DFT results

r2SCAN+rVV10 gives a freestanding (110)-oriented HfO₂ thin film 6 cation layers thick, cut from the ferroelectric orthorhombic Pca2_1 phase (uncapped clean surfaces, c-axis polar) (remark: the same calculation in HSE06 missed its lab check; the k-mesh can miss a band edge) an ionisation energy (from the bulk band edge, mean of both faces) of 6.25 eV. r2SCAN+rVV10 gives a free-standing (-111) slab of monoclinic (P21/c) ZrO₂ with 5 cation layers (+3% in-plane biaxial strain, unpassivated) (remark: not checked against measurements; the k-mesh can miss a band edge) an ionisation energy (mean of both faces) of 6.71 eV, an electron affinity (mean of both faces) of 2.72 eV and a calculated band gap (counting any surface states) of 3.99 eV. HSE06 on r2SCAN+rVV10 geometries gives a freestanding (100)-oriented antipolar Pbca Hf₀.₅Zr₀.₅O₂ thin film with a thickness of 6 cation layers (indices based on a 10.0 × 5.2 × 5.1 Å unit cell, layered Hf/Zr ordering, bare surfaces) (remark: not checked against measurements; the k-mesh can miss a band edge) an ionisation energy (mean of both faces) of 8.12 eV, an electron affinity (mean of both faces) of 2.88 eV and a calculated band gap (counting any surface states) of 5.24 eV.